Calculated properties

When MnO$_{3}$Zn [I4/mcm] is calculated with SCAN, the magnetic moment per atom is 0.00 μB/atom.

When Fe$_{3}$Li [Pm$\bar{3}$m] is calculated with LDA, the magnetic moment per atom is 1.30 μB/atom.

When NaCrP2S7 [C2] is calculated with HSE06, the magnetic moment per atom is 0.27 μB/atom.

When Si$_{2}$VW [Pmc2$_{1}$] is calculated with PBEsol, the magnetic moment per atom is 0.17 μB/atom.

We ran PBEsol on Fe$_{3}$MnNiPt [P4mm] (-0.75% biaxial strain in the (001) plane) (remark: doubtful) and found that its magnetic moment per atom is 1.00 μB/atom.

When CoMnNi$_{5}$Pd [Pmm2] is calculated with PW91, the magnetic moment per atom is 1.08 μB/atom.

When Fe2OTe [R-3m] is calculated with PBE (remark: not the ground state), the magnetic moment per atom is 1.54 μB/atom.

When CoNi [R-3m] is calculated with WC, the magnetic moment per atom is 1.16 μB/atom. Measurements on Co0.5Ni0.5 (alloy, Fm-3m) find a saturation moment per atom of 1.14 μB.

When SrCr2Sn3 [P21212] is calculated with PBE, the magnetic moment per atom is 0.00 μB/atom.

When Ir$_{3}$Li$_{4}$O$_{8}$Ta [R$\bar{3}$m] is calculated with PBEsol (remark: doubtful), the magnetic moment per atom is 0.12 μB/atom.

When CoFe [Cmmm] (-1% uniaxial strain along [001]) is calculated with SCAN, the magnetic moment per atom is 2.32 μB/atom. In the lab, unstrained CoFe (Pm-3m) shows a saturation moment per atom of 2.5 μB (0 K).

We ran PBEsol on ReSSe [P3m1] (on the lattice of WSSe) and found that its magnetic moment per atom is 0.02 μB/atom.